Relaxed structures from a DFT study of a Ga vacancy near the interface of SiO2 on the polar faces of GaN

They can include metastable forms and reference structures, such as a clean host or a free molecule. Learned potentials proposed many of the starting structures, and made any amorphous part.

A periodic cell (Ga157H12N150O146Si66, charge -2, net moment 1 μB), relaxed in HSE06:
531
Lattice="11.0371 11.4701 0 -11.9201 11.4701 0 0.483 -0.349 25.1699" pbc="T T T"
N -9.171 8.874 0.447
N 2.306 8.88 0.433
N -3.02 7.236 0.509
N -3.454 18.702 0.516
N -6.881 11.146 0.617
N 4.601 11.142 0.607
N -2.093 4.213 0.693
N 3.227 5.763 0.712
N 0.12 6.508 0.71
N -6.062 8.041 0.699
N 5.421 8.041 0.686
N -2.535 15.681 0.71
N -5.669 16.379 0.747
N 5.817 16.376 0.748
N 2.79 17.227 0.726
N -0.317 17.975 0.732
N 1.018 3.494 0.841
N -0.763 9.598 0.814
N 7.726 10.378 0.848
N -1.204 21.063 0.833
N -1.16 1.218 0.91
N -3.753 10.383 0.853
N -10.026 11.957 0.857
N 1.459 11.961 0.851
N -1.6 12.686 0.916
N -4.719 13.427 0.907
N 6.764 13.42 0.902
N 0.576 14.965 0.861
N -7.803 14.221 0.971
N 3.679 14.214 0.973
Ga -7.399 9.378 1.229
Ga 4.078 9.375 1.23
Ga -3.452 5.463 1.276
Ga 1.877 7.095 1.274
Ga -1.215 7.77 1.261
Ga -4.269 8.575 1.339
Ga 7.201 8.575 1.337
Ga -10.444 10.117 1.328
Ga 1.033 10.116 1.33
Ga -3.905 16.931 1.275
Ga 1.448 18.556 1.275
Ga -1.66 19.234 1.265
Ga -2.495 2.466 1.445
Ga 2.765 4.027 1.438
Ga -0.348 4.769 1.366
Ga 4.999 6.235 1.373
Ga -5.155 11.615 1.397
Ga 6.321 11.61 1.4
Ga -8.197 12.386 1.366
Ga 3.286 12.375 1.373
Ga -2.937 13.929 1.448
Ga 2.333 15.486 1.447
Ga -0.792 16.233 1.376
Ga 4.569 17.697 1.378
Ga 0.568 1.737 1.507
Ga -2.013 10.912 1.503
Ga 9.458 10.919 1.5
Ga 0.132 13.197 1.511
Ga -6.037 14.689 1.536
Ga 5.449 14.681 1.532
N 1.89 7.088 3.23
N -1.23 7.817 3.22
N -7.379 9.348 3.222
N 4.108 9.344 3.2
N -1.66 19.274 3.248
N -0.325 4.739 3.298
N -3.405 5.526 3.259
N -6.479 6.283 3.314
N 4.988 6.291 3.306
N -4.281 8.566 3.283
N 7.201 8.564 3.283
N -10.448 10.097 3.284
N 1.02 10.102 3.266
N -8.235 12.394 3.338
N 3.248 12.383 3.34
N -0.766 16.222 3.329
N -3.858 16.996 3.26
N 1.468 18.544 3.251
N 0.591 1.705 3.422
N -2.518 2.465 3.388
N 2.768 4.015 3.365
N -2.055 10.879 3.42
N 9.427 10.873 3.418
N -5.162 11.625 3.35
N 6.32 11.617 3.35
N 0.152 13.178 3.423
N -2.962 13.94 3.393
N -6.046 14.697 3.445
N 5.441 14.689 3.44
N 2.337 15.474 3.376
Ga 3.186 5.84 3.921
Ga -6.052 8.078 3.924
Ga 5.412 8.084 3.928
Ga -9.12 8.844 3.93
Ga 2.791 17.267 3.948
Ga -0.311 18.022 3.905
Ga -3.408 18.761 3.943
Ga -1.172 21.041 3.95
Ga -1.183 1.201 4.027
Ga 1 3.513 4.002
Ga -2.081 4.271 3.98
Ga -5.143 5.024 3.985
Ga 0.117 6.554 3.952
Ga -2.945 7.292 3.954
Ga 2.354 8.842 3.982
Ga -0.723 9.561 3.952
Ga -3.832 10.345 3.972
Ga 7.643 10.344 3.978
Ga -6.926 11.111 3.961
Ga 4.549 11.089 3.98
Ga -10.003 11.879 3.968
Ga 1.479 11.858 3.982
Ga -1.62 12.67 4.027
Ga -4.723 13.406 4.015
Ga 6.764 13.396 4.018
Ga -7.836 14.194 4.005
Ga 3.659 14.169 4.007
Ga 0.569 14.968 4.003
Ga -2.542 15.741 3.968
Ga -5.61 16.509 3.989
N 3.411 5.644 5.824
N -0.023 6.493 5.806
N 2.426 8.998 5.827
N 1 3.478 5.931
N -2.116 4.233 5.92
N -5.158 5.027 5.928
N -2.987 7.317 5.909
N -6.05 8.081 5.891
N 5.456 8.086 5.896
N -9.115 8.853 5.888
N -0.724 9.59 5.899
N 7.662 10.349 5.93
N -3.835 10.36 5.922
N -6.919 11.115 5.921
N 4.598 11.134 5.932
N -10.012 11.874 5.918
N 1.457 11.908 5.923
N -4.734 13.421 5.949
N -7.829 14.188 5.95
N 0.571 14.972 5.933
N -2.537 15.744 5.917
N -5.597 16.508 5.934
N 2.807 17.265 5.89
N -0.298 18.025 5.873
N -3.397 18.773 5.903
N -1.159 21.051 5.9
N -1.178 1.179 5.97
N -1.623 12.673 5.969
N 6.757 13.409 5.95
N 3.663 14.192 5.951
Ga -0.319 4.807 6.512
Ga -1.144 7.787 6.519
Ga 1.075 10.054 6.529
Ga -2.043 10.847 6.526
Ga -8.253 12.391 6.542
Ga 3.231 12.374 6.533
Ga -2.966 13.95 6.541
Ga 2.339 15.489 6.536
Ga -0.76 16.237 6.519
Ga 1.483 18.533 6.498
Ga -1.637 19.287 6.534
Ga 0.6 1.697 6.563
Ga -2.521 2.468 6.551
Ga 2.735 4.012 6.569
Ga -3.392 5.535 6.576
Ga -6.468 6.298 6.564
Ga 5.019 6.34 6.609
Ga -4.279 8.579 6.557
Ga 7.202 8.579 6.573
Ga -7.354 9.337 6.566
Ga 4.089 9.324 6.561
Ga -10.449 10.102 6.562
Ga 9.431 10.845 6.552
Ga -5.149 11.631 6.562
Ga 6.338 11.628 6.573
Ga 0.169 13.171 6.562
Ga -6.052 14.724 6.556
Ga 5.446 14.71 6.556
Ga -3.851 17.008 6.597
N 1.51 18.536 8.426
N 0.628 1.681 8.529
N 2.765 4.029 8.482
N -0.322 4.748 8.464
N -6.454 6.296 8.53
N -1.193 7.832 8.507
N -4.269 8.59 8.524
N 7.222 8.577 8.539
N -7.333 9.336 8.541
N -10.441 10.104 8.535
N 1.06 10.127 8.512
N 9.457 10.832 8.504
N -2.037 10.865 8.476
N -5.135 11.637 8.516
N 6.359 11.634 8.529
N -8.248 12.392 8.49
N 3.241 12.405 8.491
N 0.19 13.176 8.535
N -2.975 13.949 8.474
N 8.515 13.928 8.484
N -6.046 14.723 8.503
N 5.446 14.721 8.509
N 2.323 15.513 8.475
N -0.764 16.223 8.461
N -1.639 19.289 8.485
N -3.415 5.524 8.55
N 5.025 6.297 8.553
N 1.964 7.044 8.551
N 4.163 9.342 8.551
N -3.863 16.998 8.563
Ga -1.187 1.183 9.046
Ga 0.232 6.55 8.986
Ga -1.63 12.674 9.022
Ga -7.844 14.224 9.049
Ga 3.649 14.222 9.045
Ga -0.262 18.022 8.993
Ga 1.013 3.519 9.11
Ga -2.062 4.236 9.127
Ga -2.952 7.306 9.145
Ga 2.351 8.77 9.088
Ga -0.688 9.611 9.111
Ga 4.576 11.147 9.102
Ga -6.908 11.155 9.107
Ga -4.735 13.442 9.131
Ga 6.761 13.433 9.146
Ga 0.576 14.99 9.124
Ga -2.525 15.714 9.131
Ga 1.914 20.286 9.133
Ga 3.215 5.825 9.175
Ga -5.994 8.051 9.196
Ga 5.475 8.054 9.21
Ga -3.784 10.368 9.153
Ga 7.693 10.358 9.172
Ga -9.974 11.871 9.182
Ga 1.514 11.871 9.169
Ga -5.639 16.481 9.246
Ga 5.866 16.478 9.238
Ga 2.811 17.271 9.159
Ga -3.392 18.776 9.198
Ga -1.154 21.034 9.198
N -1.627 12.701 10.926
N -7.893 14.244 10.929
N 3.597 14.266 10.932
N -0.195 18.022 10.861
N -1.171 1.178 10.954
N 0.152 6.538 10.952
N 0.978 3.486 11.085
N -2.082 4.187 11.057
N 3.25 5.782 11.125
N -9.084 8.826 11.081
N 2.384 8.847 11.089
N -0.652 9.602 11.128
N -3.723 10.399 11.098
N 7.759 10.379 11.114
N -6.922 11.173 11.079
N 4.562 11.179 11.081
N -4.764 13.445 11.084
N 6.732 13.431 11.101
N 0.519 14.991 11.137
N -2.533 15.691 11.074
N 2.832 17.273 11.081
N -2.963 7.311 11.158
N -5.974 8.079 11.22
N 5.497 8.071 11.239
N -3.391 18.756 11.181
N -1.106 20.961 11.204
N -9.947 11.883 11.272
N 1.535 11.919 11.272
N -5.683 16.449 11.265
N 5.835 16.457 11.266
Ga -1.143 7.79 11.383
Ga 4.135 9.369 11.444
Ga 0.561 1.681 11.459
Ga -7.329 9.37 11.45
Ga 0.107 13.157 11.478
Ga -0.334 4.806 11.645
Ga -0.791 16.351 11.587
Ga -1.553 19.096 11.649
Ga -1.936 10.937 11.682
Ga 9.548 10.882 11.725
Ga -5.105 11.647 11.696
Ga 6.376 11.632 11.707
Ga -8.136 12.541 11.725
Ga 3.357 12.547 11.709
Ga -2.968 13.904 11.692
Ga 8.531 13.881 11.716
Ga -6.176 14.61 11.708
Ga 5.333 14.612 11.71
Ga 2.753 4.026 11.767
Ga -3.374 5.462 11.763
Ga 1.891 7.034 11.768
Ga 2.333 15.512 11.758
Ga -3.881 16.937 11.768
Ga 1.485 18.494 11.765
Ga 7.277 8.638 11.888
Ga -4.197 8.657 11.88
Ga 1.114 10.068 11.897
Ga 4.515 17.763 11.948
Ga 0.648 21.514 11.906
Ga 4.912 6.291 11.978
O -1.272 17.522 13.058
O -7.069 13.504 13.196
O 4.475 13.52 13.185
H 2.702 3.848 13.286
H 1.711 6.985 13.287
O 10.297 11.426 13.331
O -1.18 11.514 13.281
H 2.296 15.414 13.287
H 1.278 18.381 13.277
O -0.395 5.275 13.39
O 6.133 11.224 13.424
O -5.36 11.262 13.416
O -3.019 13.403 13.43
O -3.072 5.289 13.518
O 8.526 13.372 13.458
O -3.708 16.737 13.555
O 0.989 21.144 13.641
O 7.424 8.937 13.687
O -4.08 8.971 13.676
O 1.399 9.726 13.654
O 4.758 6.364 13.815
O 4.347 17.847 13.777
Si -2.291 17.023 14.235
Si -1.685 5.31 14.325
Si -2.194 12.308 14.281
Si 9.305 12.251 14.326
Si -4.501 10.35 14.42
Si 6.984 10.31 14.434
Si 4.548 13.848 14.796
Si -7.037 13.866 14.802
Si -9.161 9.437 14.944
Si 2.307 9.447 14.935
O -3.184 11.185 14.918
O 5.702 15.001 14.905
O -5.934 15.073 14.885
O -1.731 15.689 14.932
O 3.11 8.043 14.967
O -8.055 10.632 14.978
O 3.44 10.619 14.966
O 8.283 11.15 14.957
O 2.709 19.521 14.956
Si 3.865 6.623 15.134
Si 3.492 18.115 15.119
O -1.615 4.051 15.327
O 2.745 5.434 15.309
O -1.701 6.652 15.276
O -8.497 14.339 15.311
O 3.104 14.373 15.298
O 2.379 16.925 15.318
O -2.321 18.245 15.296
O -1.337 13.099 15.414
O -0.88 1.515 15.501
O 5.958 10.114 15.689
O -5.519 10.164 15.683
O -6.574 12.632 15.728
O 4.948 12.593 15.718
O 0.559 14.905 15.675
O 0.882 3.447 15.77
Si 2.405 3.977 15.925
Si -1.017 14.611 15.894
Si 2.065 15.451 15.907
O -4.01 5.69 16.037
Si -6.845 11.048 15.973
Si 4.646 11.018 15.97
O -4.604 17.271 16.023
Si -0.652 3.015 16.073
Si -5.183 15.741 16.157
Si 6.392 15.661 16.218
O 1.459 9.524 16.295
O 0.996 20.956 16.286
Si -2.839 6.788 16.405
Si -3.445 18.357 16.436
O -6.665 6.731 16.521
O 4.717 6.689 16.563
O -3.223 8.364 16.611
O 8.133 8.459 16.672
O -4.03 14.733 16.656
O -1.027 9.856 16.881
O 7.402 14.592 16.874
O -1.495 21.299 16.886
O -6.305 15.839 17.324
O 5.183 15.855 17.286
O -1.585 14.747 17.428
O 2.618 4.073 17.505
Si -2.503 9.543 17.471
Si 0.448 9.573 17.515
Si 8.947 9.594 17.51
O -7.325 10.783 17.492
O 4.166 10.773 17.493
O 2.203 15.527 17.492
Si -0.015 21.017 17.511
O -1.141 3.052 17.642
O -3.485 10.814 17.671
O 8.034 10.905 17.759
Si 4.851 17.345 17.833
Si 5.236 5.853 17.873
O -2.31 6.351 17.876
O -2.848 17.865 17.856
Si -3.117 14.596 17.994
Si -2.685 3.055 18.188
O 0.493 8.161 18.331
O 0.037 19.608 18.332
O -10.615 10.763 18.509
O 0.885 10.786 18.516
O -4.848 6.35 18.665
O 6.576 6.34 18.707
O -3.38 13.188 18.725
Si 2.703 4.812 18.915
Si -3.969 11.701 18.948
Si 2.313 16.289 18.89
O 3.638 17.229 18.895
O 4.044 5.729 18.953
O -2.151 9.119 19.003
O 9.309 9.107 19.018
Si 4.365 11.242 19.024
Si -7.102 11.263 19.019
O 8.049 13.189 19.026
Si -3.318 5.894 19.061
O -5.556 11.701 19.136
Si 7.494 11.681 19.09
O -3.571 15.739 19.065
O 1.022 17.231 19.143
Si -3.805 17.348 19.057
O -3.097 4.289 19.168
O 1.422 5.768 19.166
O 5.907 11.646 19.205
O -7.975 12.604 19.282
O 3.504 12.594 19.271
Si 0.962 7.258 19.593
Si 0.538 18.708 19.584
O 2.418 15.084 19.941
O 2.799 3.599 19.956
O -7.516 10.027 20.007
O 3.942 10.008 20.005
Si -10.786 11.266 20.047
Si 0.71 11.289 20.052
O 1.823 19.439 20.235
O 1.611 1.319 20.314
O 2.25 7.966 20.258
Si -2.088 10.06 20.327
O -3.377 11.026 20.304
O 1.187 12.814 20.32
Si -8.848 13.524 20.298
Si 2.657 13.533 20.289
O -2.888 6.589 20.447
Si 9.39 10.011 20.364
O 8.07 10.929 20.411
O -0.841 11.079 20.427
O 10.624 11.05 20.436
O -3.312 17.988 20.45
O -0.684 18.496 20.649
O -0.267 7.09 20.653
Si -8.656 9.319 20.931
Si 2.811 9.317 20.946
O -9.892 10.354 21.027
O 1.587 10.368 21.038
Si -1.729 7.338 21.291
Si -2.147 18.742 21.29
O -2.011 8.927 21.459
O -2.405 20.329 21.467
O 3.52 13.651 21.646
O -7.989 13.646 21.657
O -6.577 11.522 22.352
O 4.906 11.518 22.355
O -8.256 8.905 22.452
O 3.226 8.915 22.464
O -1.844 6.762 22.821
Si -7.099 12.962 22.803
Si 4.391 12.961 22.802
O -2.273 18.188 22.829
O -5.766 8.982 23.426
O 5.745 8.976 23.407
O 4.931 4.506 23.498
O -0.417 4.624 23.533
O 1.116 7.676 23.525
O 4.495 15.982 23.504
O 0.682 19.132 23.539
O -1.673 2.257 23.609
O -3.112 4.423 23.629
O 2.342 5.079 23.552
O -5.887 13.737 23.553
O -2.12 13.719 23.625
O 5.6 13.738 23.554
O -3.553 15.881 23.643
O -0.849 16.076 23.557
O 1.902 16.535 23.57
O 1.127 1.187 23.737
O -4.507 6.591 23.663
O 6.986 6.585 23.661
O 0.686 12.672 23.745
O 4.292 6.935 23.807
O -3.165 8.663 23.83
Si 2.291 8.719 23.797
O 8.348 8.653 23.825
Ga -5.875 10.724 23.798
O -1.572 10.676 23.829
Ga 5.609 10.714 23.796
O 9.915 10.674 23.833
O -4.131 11.242 23.82
O 7.355 11.234 23.812
O 3.835 18.407 23.823
Si 1.859 20.176 23.793
Ga 0.773 5.92 23.934
Si -2.955 7.079 23.95
O -9.793 10.217 23.875
O 1.676 10.231 23.866
O 3.257 12.547 23.947
Ga 0.335 17.378 23.947
Si -1.678 3.794 24.045
O -8.221 12.534 23.958
Ga -5.316 15.494 23.971
Ga 6.17 15.492 23.969
Si -3.384 18.539 23.95
Ga -0.618 0.914 24.112
Si 3.788 5.411 24.092
Si -5.741 7.583 24.104
Si 5.749 7.581 24.094
Ga -1.054 12.379 24.118
Si -2.121 15.254 24.059
Si 3.348 16.875 24.103
Si -3.031 10.191 24.258
Si 8.453 10.185 24.254
Si -9.597 11.764 24.273
Si 1.885 11.774 24.27
H 1.514 3.086 24.99
H -0.336 9.372 24.971
H 7.219 13.035 25.049
H 1.068 14.56 25.01
H -0.777 20.833 24.988
H -4.261 13.043 25.054
H -7.241 13.887 25.127
H 4.235 13.877 25.129
